Compound & Symmetry & Functional & Average V-site bond length (6 nearest neighbors) [angstrom] \\
\hline
HfVSe$_2$Te$_2$ & Cm & r2SCAN+D3(BJ) & 2.657 \\
HfZr$_2$VTe$_8$ & C2/m & r2SCAN+rVV10 & 2.786 \\
monoclinic S4 V1 W1 & Cm, No. 8 & r2SCAN+D3(BJ) & 2.352 \\
VW$_2$S$_6$ & Cm & r2SCAN+D3(BJ) & 2.349 \\
VSn$_2$PtS$_8$ & P2/m & r2SCAN+rVV10 & 2.418 \\
Zr2V2S7Se & Cm & r2SCAN & 2.418 \\
VMo$_3$S$_7$Se & Cm & r2SCAN+D3(BJ) & 2.350 \\